DFT results

compound  space group  functional  result
monoclinic Sr3Pd4In2  C2/m, no. 12  DFT-r2SCAN  shear modulus 21.7 GPa; Young's modulus 57.9 GPa; Poisson ratio 0.33; density 6.74 g/cm³; hydrostatic bulk modulus 56.4 GPa; universal anisotropy index 0.37
CaAg10Al2  Fmmm  DFT-r2SCAN  permittivity at 633 nm (ε1) -19; permittivity at 633 nm (ε2) 12
monoclinic Ba4PdSn  C2/c, no. 15  DFT-r2SCAN  nearest neighbours (Ba–Pd) 3.21 Å; nearest neighbours (Ba–Sn) 3.55 Å
Sr3H5Cl  Cmcm  DFT-HSE06  computed least direct gap 3.35 eV; computed band gap with spin-orbit coupling 3.22 eV
trigonal Sr2CaAg3  P-3m1, no. 164  DFT-r2SCAN  field gradient Vzz (Ca) -0.15 ×10²¹ V/m²; field gradient's asymmetry (Ca) 0.00; quadrupole coupling size (Ca) 0.150 MHz; highest NQR line (Ca) 0.032 MHz
Li7AuN2  Cmmm  DFT-HSE06  computed band gap 0.32 eV
SrRh2Zn  R-3m  DFT-r2SCAN  wavelength (dip in reflectance) 440 nm; reflectance (dip in reflectance) 41 %
tetragonal MgMnCo2  P4/mmm, no. 123  DFT-r2SCAN  quadrupole coupling size (Mn) 15.7 MHz; highest NQR line (Mn) 4.39 MHz; field gradient Vzz (Co) -3.01 ×10²¹ V/m²; field gradient's asymmetry (Co) 0.93; quadrupole coupling size (Co) 30.5 MHz; highest NQR line (Co) 5.94 MHz